compound; symmetry; case; theory; remark; result
Cp adsorbed on Ni-terminated δ-Ni2Si(100) (axes b < a < c); -; -; rev-vdW-DF2; this method missed its lab check; formation energy (reference species: CH4(g), H2(g)) 4.49 eV
Mo on Ta's site in amorphous Ni50Ta50; -; mean over sites; PBEsol on r²SCAN geometries; "the same calculation in r2SCAN missed its lab check; a learned potential made the glass; only 2 sites gave a value; sites were chosen for an easy hop of the host's atom"; ΔE_a vs Ta self-diffusion, vacancy hop (barrier difference − binding) 0.60 eV
the reaction IrCl(CO)3* + Al* → Ir(CO)3* + AlCl* on Ir(111); -; -; rev-vdW-DF2; this method puts whole depositions too far uphill; reaction energy for separately adsorbed reactants and products -1.16 eV
(110) Al3Nb surface; I4/mmm; D022 structure, 16.3 Å slab, relaxed in the 1×1 cell, cut between atomic planes 1.35 Å apart, with Al outermost on one side and Nb and Al on the other, on the side cut with Nb and Al outermost, for the Al atom 0.01 Å below the outermost atom; r²SCAN; r2SCAN probably overstates the clean faces' magnetism; "z − z_bulk (z along the outward surface normal) -0.02 Å; lateral displacement relative to the bulk-terminated position 0.22 Å; QTAIM atomic charge 0.04 e; minimum Al-Al distance 2.71 Å"
amorphous InGaZnO4; -; 24 Ga atoms, pristine, quenched model 8; LAK on r²SCAN geometries; "such values missed their lab check; a learned potential made the glass"; "average magnitude of the ⁷¹Ga quadrupole coupling constant C_Q over all Ga atoms 17.1 MHz; magnitude of the ⁷¹Ga quadrupole coupling constant C_Q averaged over the 19 atoms with 4 O nearest neighbors 16.2 MHz; magnitude of the ⁷¹Ga quadrupole coupling constant C_Q averaged over the 5 atoms with 5 O nearest neighbors 20.3 MHz"
4H-CSi; P63mc; Mg substitutional on Si, 4H polytype, charge +1, spin 3/2, on the quasi-cubic site of Si, about C3v symmetry, nucleus: C with 4 Si at 1.90 to 1.92 Å, 3.15 Å from the atom with the most spin; r²SCAN on HSE06 geometries; in a test radical the isotropic part was over 25% off the all-electron value; "A_iso(¹³C) 3.78 MHz; dipolar part of the ¹³C hyperfine interaction, (A∥ − A_iso)/2 -1.05 MHz"
product complex of the gas-phase reaction Zr(N(CH3)2)4 + Si(OH)(NH2)3 → Zr(OSi(NH2)3)(N(CH3)2)3 + HN(CH3)2; -; "singlet; second reactant: a molecular model of a silanol on nitride; surface modeled: silicon nitride"; PW6B95-D3(BJ)//ωB97X-D3(BJ); not checked against measurements; 298 K enthalpy referenced to the isolated reactants -160.7 kJ/mol
electron-impact fragmentation of CH2 gas into the cation CH⁺ and the atomic anion H⁻; -; -; r²SCAN-D4//ωB97X-D3(BJ); not checked against measurements; reaction threshold energy from thermochemistry at 0 K 14.96 eV
In4Rh2Sc5; Pbam; r2SCAN-optimized geometry with lattice parameters c < a < b; LAK + Boltzmann transport with a constant mean free path; "the same calculation in r2SCAN missed its lab check; a component's sign depends on the scattering that is assumed; so anisotropic that a polycrystal's value can lie far from the mean"; "ordinary R_H (B ∥ a, B → 0, 295 K) -0.057 ×10⁻¹⁰ m³/C; low-field Hall coefficient R_0 for H ∥ b at T = 295 K 0.480 ×10⁻¹⁰ m³/C; ordinary Hall coefficient R_0 in the low-field limit (T = 295 K, H ∥ c, negative for electrons) -5.39 ×10⁻¹⁰ m³/C; directionally averaged low-field Hall coefficient R_0 at T = 295 K -1.66 ×10⁻¹⁰ m³/C"
Nb; Im-3m; Al migration by the vacancy mechanism, on Nb's site, paired with a vacancy of Nb; optB86b-vdW on r²SCAN geometries; the same calculation in r2SCAN missed its lab check on differences between solutes; "intrinsic diffusion activation energy (equilibrium vacancies) 3.25 eV; extrinsic diffusion activation energy (fixed vacancy concentration) 0.45 eV"
bare (111)-oriented Cu2O surface; -; ordered monolayer of the alcohol C8H18O (R-OH → RO* + H*, R = octyl, H* on a surface anion), molecular coverage 3.23 nm⁻², 1 per periodic cell; rev-vdW-DF2; "this kind of calculation missed its lab check; a non-stoichiometric surface may be more stable; protons moved, so the layer isn't quite the equation's product; includes a rearrangement of the surface"; ML thickness (top atom of uncoated substrate to top atom of film, leaving out H) 7.0 Å
Ca2Pd2In; C2/c; r2SCAN structure, axes b < c < a; HSE06 + Boltzmann transport with a constant relaxation time; "the same calculation in r2SCAN missed its lab check on Hall coefficients for a constant mean free path; the mean Hall coefficient's sign depends on the scattering that is assumed"; directionally averaged low-field Hall coefficient R_0 at T = 295 K -3.63 ×10⁻¹⁰ m³/C
amorphous InGaZnO_x (In/Ga/Zn molar ratio 1/3/6); -; "O atom (neighbours Zn at 1.91 Å (which has 3 O), Ga at 1.93 Å (4 O), Zn at 1.99 Å (4 O), Zn at 2.17 Å (4 O); 2.67 Å from the defect) at an O vacancy (charge 0; the missing O was bonded to 1 Ga and 3 Zn; nearest metals Zn at 1.5 Å, Ga at 1.5 Å, Zn at 2.0 Å, Zn at 2.3 Å and Zn at 3.4 Å), 1 eV smearing, energy calibration from the experimental ZnO peak position"; r²SCAN with a full core hole; "not checked against measurements; a learned potential made the glass"; "cross section at the 1st of 4 maxima in the O K-edge NEXAFS spectrum 0.97 Mb; cross section at the 2nd of 4 maxima in the O K-edge NEXAFS 0.86 Mb; maximum cross-section of the 3rd of 4 peaks in the O K-edge absorption spectrum 0.81 Mb; O K-edge XAS peak cross-section (peak 4 of 4) 0.64 Mb"
Mo5Si3; I4/mcm; off-center substitutional N at the Si site, Si 4a site; r²SCAN; not checked against measurements; "formation energy relative to the most stable N site in the extreme Mo-rich limit, where a native defect has zero formation energy 0.31 eV; formation energy relative to the most stable N site in the extreme Si-rich limit, where a native defect has zero formation energy 1.97 eV; formation energy above that of the most favorable N site, for chemical potentials at the middle of their allowed range 0.89 eV"
the reaction Al(CH3O)I2* → Al(CH3O)I* + I* on Al-terminated Al3Ta(110); -; -; optB88-vdW//rev-vdW-DF2; "the same calculation in rev-vdW-DF2 missed its lab check; the top lies below the separated reactants or products"; "activation energy from the adsorbed reactant 0.44 eV; transition-state energy referenced to the vapor-phase reactant -2.64 eV"
Al at the bcc Mo Σ19(116)[1-10] STGB; -; GB solute coverage = 1.63 atoms nm⁻²; r²SCAN; this method missed its lab check; solute segregation energy from its most stable site in bulk Mo to the most favourable segregation site (negative for exothermic segregation) -0.67 eV
amorphous Si3N4 surface with 4.3 NH2 nm⁻² and 4.3 NH nm⁻²; -; reaction N-H* + Mo(MeCp)(CO)2(NO) → N-Mo(CO)2(NO)* + MeCpH (Mo(MeCp)(CO)2(NO) = dicarbonyl(methylcyclopentadienyl)(nitrosyl)molybdenum), surface cell area 1.16 nm²; rev-vdW-DF2//r²SCAN+rVV10; "not checked against measurements; its edge-sharing tetrahedra may be unusually reactive; one patch of a glass that a learned potential made; the slab has a lower form"; "reaction energy to the adsorbed products, relative to the separated reactants 0.42 eV; reaction energy including product desorption, relative to the separated reactants 0.68 eV; ΔE, separated reactants → separated products, annealed surface 0.37 eV; E_des of the gaseous product 0.26 eV"
gas-phase electron–RuCl2Br2 collision process yielding the RuClBr2⁺ fragment ion, a neutral Cl atom and 2 free electrons; -; -; CCSD(T)//ωB97X-D3(BJ); "not checked against measurements; some of this molecule's thresholds have a large triples correction; a ground state's spin is unsure"; reaction threshold energy from thermochemistry at 0 K 11.64 eV
free-standing HfO2 slab (parent phase: monoclinic P21/c, orientation: (100), cation layers: 6); -; HCl uptake: 2 per 27 Å² per face; one-shot HSE06 on r²SCAN+rVV10 orbitals and geometries; not checked against measurements; "specific surface energy (mean of both faces, relative to the crystal and free HCl at 0 K) -0.04 J m-2; formation energy relative to monoclinic P21/c bulk and gas-phase HCl at 0 K -12.2 meV per cation; E_ads per HCl on the clean slab (negative if exothermic) -1.587 eV"
zb-Al0.83Sc0.17N:Ga with Ga on 33.3% of cation sites; -; fully relaxed Al24Ga16Sc8N48 supercell, one special quasi-random structure; r²SCAN+rVV10; -; cell volume divided by the number of cation sites 22.62 Å^3
ordered In0.125Al0.875N; Cm; Er substitutional on In, alloy with ordered site occupancies; HSE06; -; "d_min(Er–N), q = +1 2.12 Å; Er dopant offset from the lattice site at q = +1 0.14 Å; d_min(Er–N), q = 0 2.13 Å; Er dopant offset from the lattice site at q = 0 0.04 Å"
amorphous InGaZnO_x (In/Ga/Zn molar ratio 1/2/1); -; "O atom (neighbours Ga at 1.84 Å (which has 4 O), Zn at 2.06 Å (4 O), In at 2.25 Å (6 O); 2.88 Å from the defect) at interstitial H (charge 0; as H on metal; nearest metals Zn at 1.6 Å, Ga at 2.6 Å, Zn at 3.2 Å, Ga at 3.4 Å and In at 3.4 Å)"; LAK on r²SCAN geometries; "a learned potential made the glass; the structure isn't a minimum in HSE06; this form is never the stable one in HSE06"; "l = 0 component of the spin population in the atom's PAW augmentation sphere 0.004 electrons; atomic p spin population (PAW sphere) 0.082 electrons"
amorphous In-Ga-Zn oxide (In:Ga:Zn = 1:1:2); -; Zn atom (bonded to 4 O at 1.90 to 2.03 Å) (the lower in coupling of 2 such), defect-free, quenched sample 1; LAK on r²SCAN geometries; "such values missed their lab check; a learned potential made the glass; the sign means little, as η is near 1"; ⁶⁷Zn quadrupole coupling C_Q (eQV_zz/h) 14.2 MHz
amorphous gallium-zinc oxide (2:1 Ga:Zn); -; Ga atom (bonded to 4 O at 1.82 to 1.88 Å), pristine, quenched model 2; HSE06 on r²SCAN geometries; "such values missed their lab check; a learned potential made the glass"; C_Q(⁷¹Ga) -13.9 MHz